LuYO3 (R-3c, rhombohedral); r2SCAN meta-GGA (remark: doubtful: it includes the strain energy of another functional's geometry); formation enthalpy -3.83 eV/atom
ordered CoPtGe0.5Si1.5 (Pm, monoclinic); r2SCAN meta-GGA (remark: doubtful: it includes the strain energy of another functional's geometry); formation enthalpy -0.50 eV/atom
Mo3SnS8 (P-6m2); PBE+D3(BJ); formation enthalpy -0.74 eV/atom
ReMoS4 (P-6m2, hexagonal); r2SCAN meta-GGA (remark: doubtful: it includes the strain energy of another functional's geometry); formation enthalpy -0.63 eV/atom
SiWO5 (I4mm); r2SCAN meta-GGA (remark: doubtful: it includes the strain energy of another functional's geometry); formation enthalpy -2.32 eV/atom
Zr2HF (P-4m2); DFT (PBE); formation enthalpy -1.18 eV/atom
VTa2C3 (Immm, orthorhombic); DFT (PBEsol); formation enthalpy -0.61 eV/atom
ordered In0.5Al0.5N (P3m1, trigonal); DFT (PBE) (remark: doubtful: it includes the strain energy of another functional's geometry); formation enthalpy -0.54 eV/atom
V2Fe2Al2O9 (P2); PBE+U; formation enthalpy -2.35 eV/atom
ordered BaZr0.5Ti0.5O3 (P4mm, tetragonal); DFT-LDA (remark: doubtful: it includes the strain energy of another functional's geometry); formation enthalpy -3.54 eV/atom
ordered CdS0.5Se0.5 (R-3m, rhombohedral); DFT (PBEsol); formation enthalpy -0.49 eV/atom
antifluorite Ir2P; DFT (PBEsol); formation enthalpy -0.43 eV/atom